First-principles data

Ti4Si2CN [#164] was studied in r2SCAN-L, where its formation energy per atom equals -1.03 eV atom⁻¹.
Within DFT-HSE06, MoZrTiSi6 [#3] (remark: doubtful: it includes the strain energy of another functional's geometry) is found to have a formation energy per atom of -0.53 eV atom⁻¹.
AlTaTiC [#187] was studied in DFT-r2SCAN, where its formation energy per atom equals -0.77 eV atom⁻¹.
CuAgYSi2 [#119] was studied in DFT-PBEsol, where its formation energy per atom equals -0.54 eV atom⁻¹.
Within DFT-r2SCAN, La6AsP3Se2 [#5] is found to have a formation energy per atom of -2.04 eV atom⁻¹.
Within DFT-HSE06, Nb3TaAsP3 [#8] is found to have a formation energy per atom of -1.08 eV atom⁻¹.
InPt2Sr2Si [#99] was studied in DFT-HSE06, where its formation energy per atom equals -0.74 eV atom⁻¹.
Within r2SCAN+rVV10, AlAgCOCl4 [#2] (remark: doubtful: it includes the strain energy of another functional's geometry) is found to have a formation energy per atom of -1.22 eV atom⁻¹.
Within GAM, La2Ni2O3N [Fmmm] (remark: doubtful: it includes the strain energy of another functional's geometry) is found to have a formation energy per atom of -1.36 eV atom⁻¹.
Within SCAN, SnCu2Sr [#166] is found to have a formation energy per atom of -0.32 eV atom⁻¹.
Within r2SCAN+rVV10, NiBaBr6 [#166] is found to have a formation energy per atom of -1.32 eV atom⁻¹.
Within DFT-PBEsol, Ag2HgGeTe2Se2 [C2] is found to have a formation energy per atom of -0.11 eV atom⁻¹.
Within GAM, ordered In0.25Al0.75Sb [#8] is found to have a formation energy per atom of 0.28 eV atom⁻¹.
Within DFT-r2SCAN, ordered Zn0.625Hg0.375S [#156] is found to have a formation energy per atom of -0.67 eV atom⁻¹.
Within optB88-vdW, RhZr2Mg [#99] is found to have a formation energy per atom of -0.43 eV atom⁻¹.
Au3La3SbP2H3 [#146] was studied in DFT-PBEsol, where its formation energy per atom equals -0.84 eV atom⁻¹.
Within DFT-PBEsol, Mo3Ni2 [C2/m] is found to have a formation energy per atom of -0.03 eV atom⁻¹.
Within DFT-PBEsol, HgCd2MgTe4 [#6] is found to have a formation energy per atom of -0.43 eV atom⁻¹.
Within BEEF-vdW, Hf4Nb4ZnIn [Cmmm] is found to have a formation energy per atom of -0.08 eV atom⁻¹.
Ti6PdAg [Pm-3] was studied in PET-OMAD-S (machine-learned potential), where its formation energy per atom equals -0.19 eV atom⁻¹.
Cd5SSe2Te2 [#160] was studied in r2SCAN+SOC (remark: doubtful: it includes the strain energy of another functional's geometry), where its formation energy per atom equals -0.54 eV atom⁻¹.
Within r2SCAN+rVV10, ZrMoTiTe6 [R3] is found to have a formation energy per atom of -0.66 eV atom⁻¹.
TiPdAs [P-62m] was studied in MS-PBEl, where its formation energy per atom equals -0.82 eV atom⁻¹.
Pd2CuMg [#123] was studied in rVV10, where its formation energy per atom equals -0.48 eV atom⁻¹.
Within SG4, Cs2SF4Cl2 [I4/m] (remark: doubtful: it includes the strain energy of another functional's geometry) is found to have a formation energy per atom of -1.75 eV atom⁻¹.
Within RPA@r2SCAN, NiMgP [#187] (remark: doubtful: it includes the strain energy of another functional's geometry) is found to have a formation energy per atom of -0.55 eV atom⁻¹.
AlCu2Ru [#216] was studied in RPA@r2SCAN, where its formation energy per atom equals -0.15 eV atom⁻¹.
AlGa2In2As2Sb3 [#8] was studied in PBEsol+D3(BJ) (remark: doubtful: it includes the strain energy of another functional's geometry), where its formation energy per atom equals -0.09 eV atom⁻¹.
NbTa2Cs3O9 [#65] was studied in DFT-HSE06, where its formation energy per atom equals -2.37 eV atom⁻¹.
Within DFT-PBEsol, Fe3Sn2Pb [P-6m2] is found to have a formation energy per atom of 0.10 eV atom⁻¹.
Within DFT-PBEsol, Ir3EuB2 [#191] is found to have a formation energy per atom of -0.60 eV atom⁻¹.
Ag2SiSeTe2 [Cmc21] was studied in DFT-r2SCAN, where its formation energy per atom equals -0.15 eV atom⁻¹.